orthorhombic ordered BaAg2Ga1.5Al0.5 [C222], neutral V_Ag defect (site 1 of 3), supercell size: 30 atoms, reference: pure elements by AM05 (remark: doubtful: it includes the strain energy of another functional's geometry) → defect formation energy 1.00 eV
Cu2SiS3 [Cmc21], Sn substituting for Cu, 1 in 12 by r²SCAN+rVV10 → substitutional energy 2.60 eV